First-principles data

- H:In₀.₅Ga₀.₅P(001)-2×2, reaction Ga(C2H5)3(g) + H* → Ga(C2H5)2* + C2H6(g) (exchange with a surface group; the molecule's C atom bonds to the surface group's H atom, and the rest of the molecule stays on the surface) at a surface P atom, each dimer carrying one hydrogen atom, supercell area 1.28 nm²: rev-vdW-DF2//r2SCAN+rVV10 (remark: not checked against measurements; one random arrangement of the alloy) ΔE_ads before reaction (negative if bound) -1.16 eV, reaction energy from separated reactants to separated products -1.19 eV, energy of reaction from isolated reactants to adsorbed products, before any product desorbs -1.47 eV, desorption energy of the gaseous product 0.29 eV
- palladium silicide [P-62m, hexagonal], unsupported nanowire of diameter 0.96 nm with its axis along [2-1-10], made, 33 atoms/cell, cell formula Pd₂₂Si₁₁: DFT (r2SCAN) (remark: partly reconstructed from the ideal cut) mean bond-length relaxation (d_relaxed − d_ideal)/d_ideal from the ideal cut -1.6 %, maximum wire width measured from nucleus to nucleus 8.4 Å
- clean AlN(000-1)-2×2 with Al adatoms, reaction PH3(g) → PH2* + H* (dissociative adsorption; PH2 goes to the Al adatom and H to the N rest atom) at an adatom and the nearest rest atom (bare Al and bare N), 1.00 nm² cell: ωB97M-V//r2SCAN+rVV10 (remark: not checked against measurements) ΔE_ads before reaction (negative if bound) -1.08 eV, energy of reaction, from isolated reactants to product -3.08 eV
- HfSiO4 [I41/amd], Si on Hf's site next to a vacancy of O, charge 0, atom: Si with 5 O at 1.71 to 1.92 Å and 1 Si at 2.54 Å, part of the defect: r2SCAN ΔSCF (remark: such values missed their lab check; the frozen core may make Si's shifts 10 to 20% too large) Si 2p core-electron binding energy shift (ΔCEBE) relative to the pristine lattice 2.08 eV, initial-state term of ΔEB(Si 2p) (defective minus perfect crystal) 2.70 eV, final-state term of the Si 2p CLS (referenced to the defect-free bulk) -0.62 eV
- Ru(acac)3(ads) → Ru(CH₃C(O)CHC(CH₂)O)(acac)2(ads) + H(ads) on Zn-precovered Ru(0001) (15.7 Zn/nm²), 1.59 nm² cell, acac: acetylacetonate: harmonic transition-state theory on RPBE//rev-vdW-DF2 (remark: may be too fast, as any rise to the separated fragments isn't counted) log10 of the reactive uptake coefficient per gas-surface collision at T = 300 °C -35.7
- amorphous indium-zinc oxide (1:2 In:Zn), O atom (of those within 4 Å) whose 1s level changes most at interstitial H (charge -1): LAK ΔSCF on r2SCAN geometries (remark: not checked against measurements; a learned potential made the glass; without the cell's charged background, about 0.2 eV higher per unit of positive charge; some sites may ionize in a larger cell; some sites aren't minima in HSE06; some sites include a lasting rearrangement of the glass; most sites probably have a lower form) avg. ΔBE(O 1s) (28 sites, vs. mean O BE of the defect-free film) -0.30 eV, Eb(O 1s, lowest of 28 sites) − Eb(O 1s, defect-free film mean) -1.08 eV, O 1s BE shift vs. the defect-free film's O mean (highest of 28 sites) 0.48 eV, chemical shift of the O 1s binding energy with respect to its average in the defect-free film, averaged over the 10 O atoms bound to 2 In and 2 Zn -0.26 eV, ΔEB(O 1s) relative to the O average in the defect-free film (mean of the 3 sites coordinated to 3 In) -0.84 eV, chemical shift of the O 1s binding energy with respect to its average in the defect-free film, averaged over the 8 O atoms bound to 1 In and 3 Zn -0.18 eV
- reaction of adsorbed H₂ with adsorbed F to give adsorbed HF and adsorbed H on Rh(111) pre-covered with 11.9 F atoms per nm², cell cross-section 1.01 nm^2: harmonic transition-state theory on r2SCAN+rVV10//rev-vdW-DF2 (remark: the same calculation in rev-vdW-DF2 missed its lab check on clean surfaces' barriers; an adsorbed state may be short-lived; the slab's lower magnetic state isn't used) lg(k_rev/s⁻¹) at 300 °C, site-normalised, unit coverages -2.9
- clean InP(110) surface, F atom (bonded to P of the surface) of reacted ClF3 (split into Cl (on In and P), 2 × F (on In) and F (on P)), surface coverage 0.68 nm⁻²: r2SCAN+rVV10 (remark: other products may be lower) F(adsorbate)-P(surface) bond distance 1.61 Å, height z (z = 0 at the top heavy atom of the adsorbate-free surface) 2.8 Å
- gold [Fm-3m, cubic], vacancy-assisted sodium migration, substitutional on the Au site, paired with V_Au: RPBE on r2SCAN geometries (remark: not checked against measurements) 3D migration barrier 0.43 eV, maximum saddle-point energy of the dopant-moving jumps, with the lowest dopant–vacancy pair as zero 0.23 eV, vacancy–solute binding energy, positive for attraction 0.01 eV
- antipolar orthorhombic (Pbca) Hf0.5Zr0.5O2 with La on 3.12% of the cation sites and H on 1.56% of the anion sites, stress-free, one quasi-random Zr16Hf15LaO63H cell: DFT (r2SCAN) (remark: not checked against measurements) relative energy (polar Pca2_1 phase = 0) -8.9 meV per formula unit
- AlAs (space group F-43m) doped with 3.4×10²⁰ cm⁻³ Si occupying 1.56% of the Al sublattice, periodic dopants in charge state q = 0, undoped lattice parameters from r2SCAN, w/o SOC: HSE06 on r2SCAN geometries (remark: not checked against measurements) doped-to-undoped band velocity ratio at the Fermi surface, corrected for supercell band folding 0.97, spectral weight retained by the unfolded band at EF 94 %, proportion of the band's wavefunction weight on Si sites at E = EF 5.1 %, projected weight of the undoped band on the atom to be replaced, at the Fermi surface 0.9 %
- the reaction NHNH* → 2 NH* on Pt(111): RPBE//rev-vdW-DF2 (remark: not checked against measurements) reaction energy relative to isolated adsorbed species, without coadsorbate interactions -1.08 eV
- otherwise H-terminated 4H-SiC(11-20), reaction GeH4(g) → GeH3* + H* (dissociative adsorption; GeH3 goes to the C atom and H to the Si atom) at two bonded surface atoms (bare Si and bare C), slab area 1.07 nm² per cell: rev-vdW-DF2//r2SCAN+rVV10 (remark: not checked against measurements) pre-reaction adsorption energy (negative = energetically favorable) -0.38 eV, reaction energy ΔEr with respect to the isolated reactants -2.37 eV, reaction energy from the separated reactants to the product, at the best site found -2.92 eV
- the reaction CH2CHCO* → CHCHCO* + H* on Ni(111): RPBE//rev-vdW-DF2 reaction barrier measured from the adsorbed reactant 0.52 eV
- cleavage of adsorbed AlCl₃ to adsorbed AlCl₂ plus adsorbed Cl on Al/Ni-terminated NiAl(110) precovered to 2.4 dmap per nm², 1.64 nm² cell, dmap: 1-dimethylamino-2-propoxide: r2SCAN+rVV10//rev-vdW-DF2 (remark: the same calculation in rev-vdW-DF2 missed its lab check on clean surfaces' barriers; the layer has a lower arrangement that the search missed; the saddle has no imaginary mode on a rigid slab; the layer rearranges into a higher form than its reference, and a lower one may exist; the clean surface's cell may differ in width) difference in gas-referenced transition-state energy between the covered and clean surfaces (covered − clean) -0.62 eV
- a shorted capacitor of wurtzite Al0.67Sc0.33N (0001) on Pt(111) and under W(110), 8 cation planes thick, ordered alloy with zigzag chains of the rarer cation, fcc Pt and bcc W strained to fit the film, abrupt single-domain model, polarized away from the top interface, planes counted from the interface that the polarization points away from: r2SCAN+rVV10 (remark: not checked against measurements; an electrode reconstructed) mean QTAIM charge of the cations in cation plane 7 2.22 e, mean QTAIM charge of the cations in cation plane 8 2.18 e
- gas-phase reaction Ni(Me-amd)2 → Ni(Me-amd) + Me-amd, Me-amd: N,N'-dimethylacetamidinato: a collision-limit estimate on CCSD(T)//PBE0-D3(BJ) (remark: not checked against measurements; the program warned about an electronic state) upper bound on log10(k∞/s⁻¹) at 200 °C -22.3, upper bound on log10(k∞/s⁻¹) at 300 °C -14.8, upper bound on log10(k∞/s⁻¹) at 400 °C -9.4
- dinickel silicide [Pnma, orthorhombic], Na_Si defect, Δμi ≤ 0 and vacancy E_f ≥ 0 as the only bounds on the rich limits, no limits from other compounds: DFT (r2SCAN) (remark: not checked against measurements) solution energy of Na under Ni-rich conditions, relative to bulk Na 1.48 eV, solution energy of Na under Si-rich conditions, relative to bulk Na 3.07 eV
- HfN [Fm-3m], randomly placed Cu atoms on Hf sites, 12.0 per 100 lattice sites, or 24% of the Hf sites: r2SCAN on PBEsol geometries (remark: the lattice partly rebuilt itself on relaxing; not fully relaxed) Fermi-level DOS per atom 0.14 states/(eV atom)
- OH-terminated amorphous InGaZnO₄ (6.9 OH nm⁻²), adsorbed product of the step O-InCl2* + H2O → O-InCl(OH)* + HCl (earlier: InCl3 monomer binds at O-H and loses Cl as HCl), surface coverage 0.86 nm⁻²: r2SCAN on r2SCAN+rVV10 geometries (remark: one small patch, and a learned potential made the glass; the surface is metastable, as it has a lower form; the product may have lower forms) adsorbate-induced vacuum level shift relative to the adsorbate-free surface 0.57 eV
- shorted capacitor of wurtzite Al0.67Sc0.33N (0001) on Al(111) and under Ru(0001), 8 cation planes thick, ordered alloy with zigzag chains of the rarer cation, fcc Al and hcp Ru strained to fit the film, abrupt single-domain model, at the bottom electrode: TASK on r2SCAN+rVV10 geometries (remark: the same calculation in r2SCAN+rVV10 missed its lab check; an electrode reconstructed; includes any change in the interface's bonding) electron barrier with polarization pointing away from the electrode minus that with it pointing toward the electrode 0.00 eV
- Si(110), with one H on each top Si atom, etch step (*Si)(*SiH)2Si• + FNO(g) → (*Si)(*SiH)2SiF + NO(g) (the dangling bond taking F from FNO), 1.25 nm² cell: HSE06-D3(BJ)//r2SCAN+rVV10 (remark: its k-points omit Γ, so the gap may be too wide; other bonds change too) calculated electronic band gap of the thin slab in the transition structure, with surface states included 2.07 eV
- acid dissociation [Y(HSO₄)(H₂O)₈]²⁺ ⇌ [Y(SO₄)(H₂O)₇]⁺ + H₂O + H⁺ in water, ligand, in any protonation state: sulfate: LC-ωPBE-D3(BJ)/SMD//B3LYP-D4 with no outer waters and a literature proton hydration energy (remark: the same calculation in ωB97M-V/SMD missed its lab check; the method's mean absolute error on like measurements is 4.1 log units) pK_a at 25 °C -6.2
- the reactant complex of the gas-phase ligand exchange NbI5 + Al(CH3)2Cl → NbClI4 + Al(CH3)2I, singlet: PBE0-D3(BJ)//ωB97X-D3(BJ) (remark: not checked against measurements) ΔH_298 with respect to the isolated reactants -42.1 kJ/mol
- monoclinic gallium oxide, (In_Ga–Oᵢ) defect complex, charge -1, spin 1/2, on the Ga site with 6 O at a mean 2.00 Å, about C1 symmetry, nucleus: Ga with 6 O at 1.92 to 2.13 Å, 2.68 Å from the atom with the most spin: hybrid DFT (HSE06) (remark: this charge is never the stable one) e²qQ/h for ⁶⁹Ga 18.6 MHz, η_EFG 0.55, N↑ − N↓ in the atom's Voronoi cell -0.004 electrons, atomic s spin population ρs (PAW sphere) -0.001 electrons, p-projected spin magnetization within the atom's PAW sphere -0.002 electrons, d-orbital spin population in the atom's PAW sphere -0.001 electrons
- amorphous multicomponent oxide with In, Ga and Zn cations in a mole ratio of 1:4:1, O atom (bonded to 1 In and 2 Ga; 3.43 Å from the defect) at interstitial H (charge -1; as a hydroxyl; nearest metals Ga at 2.5 Å, Ga at 2.6 Å, In at 2.8 Å, Ga at 2.8 Å and Ga at 3.6 Å): HSE06 on r2SCAN geometries (remark: such values missed their lab check; a learned potential made the glass; metals trap two of the electrons, and in HSE06 such forms are almost never as stable as charge +1) ¹⁷O quadrupole coupling C_Q (eQV_zz/h) 5.56 MHz
- tetragonal (P42/nmc) HfO₂ co-doped with 12.5 at.% Y and 6.25 at.% Mo (cation basis), relaxed lattice parameters and positions (zero stress), one Hf₂₆Y₄Mo₂O₆₄ SQS, no configurational averaging: r2SCAN+rVV10 (remark: the tetragonal cell is distorted, and is tetragonal only on average) volume per cation site 33.68 Å3
- N on O's site with added H near the interface of amorphous Al2O3 on β-Ga2O3(-201), interface 1, 3.3 Å deep in β-Ga₂O₃: hybrid DFT (HSE06) (remark: one site in one model; shallow levels aren't counted; the passivant doesn't stay bonded at the defect; includes a wider rearrangement of the stack; a more oxidized form may be more stable; a charge that is stable in HSE06 wasn't tried in r2SCAN) favoured charge state q at EF = E_VBM of β-Ga₂O₃ 6 e, thermodynamically stable charge state with Fermi level at the conduction band edge of β-Ga₂O₃ 0.00 e
- (10-10)-oriented LaCl₃ surface, ligand transfer Cl* + Hhfac → hfac* + HCl, which hands hfac to a top La atom (originally bonded to 8 Cl), 1.96 nm^2 surface supercell: transition-state theory on r2SCAN+rVV10 (remark: this method missed its lab check on barriers; the products lie above the transition state) base-10 logarithm of the forward rate per unoccupied site in s⁻¹, from the gas at 1 Torr, 150 °C 4.3, base-10 logarithm of the forward rate per unoccupied site in s⁻¹, from the gas at 1 Torr, 250 °C 3.5, base-10 logarithm of the forward rate per unoccupied site in s⁻¹, from the gas at 1 Torr, 350 °C 3.0, log10 of the surface reaction rate constant in s⁻¹ at 150 °C, from the adsorbed state 6.6, log10 of the surface reaction rate constant in s⁻¹ at 250 °C, from the adsorbed state 7.8, log10 of the surface reaction rate constant in s⁻¹ at 350 °C, from the adsorbed state 8.7
- oxygen interstitial (O_i) in a-In-Ga-Zn-O with In:Ga:Zn = 3:2:1: DD-PBE0 (remark: a learned potential made the glass; not checked against measurements; it may sooner change its charge at most sites; a lower hop is often missed) standard deviation over sites of the lowest single-hop barrier (charge 0, the O-O bond passes to another pair of O) 0.30 eV
- CuAl2 [I4/mcm], Bi on Al's site, rich limits set by the pure elements or spontaneous vacancies, ignoring other compounds: DFT (r2SCAN) (remark: not checked against measurements) solution energy of Bi under Cu-rich conditions, relative to bulk Bi 1.44 eV, solution energy of Bi under Al-rich conditions, relative to bulk Bi 1.68 eV
- bond cleavage in CH₃CH₂I* yielding CH₃CHI* and H* on the (111) facet of Ir after preadsorption of 1.9 C5H4Et per nm², cell cross-section 1.61 nm^2: harmonic transition-state theory on optB88-vdW//rev-vdW-DF2 (remark: the same calculation in rev-vdW-DF2 missed its lab check on clean surfaces' barriers; any barrier to entering the layer is left out; may be too fast, as any rise to the separated fragments isn't counted; a reactant or product has no intact minimum) common logarithm of the reaction probability per surface collision from the gas phase at 300 °C, layer blocking not included -4.4